| Crystal | Space group | System | Functional | Unrelaxed formation energy [eV] | Change of net moment [μB] |
|---|---|---|---|---|---|
| Ni1 O7 P2 Sr1 | No. 14 | neutral V_P center, Wyckoff position 4e at (0.33, 0.2, 0.02), P-rich limit | r2SCAN+U | 16.34 | 1 |